HSE06 run on W on Ga's site near the interface of amorphous SiO2 on β-Ga2O3(-201), 2.6 Å into the β-Ga2O3 from interface 1 (remark: one site in one model; shallow levels aren't counted) finished: stable charge with the Fermi level at the VBM of β-Ga2O3 = 3 e, stable charge with the Fermi level at the CBM of β-Ga2O3 = 0.00 e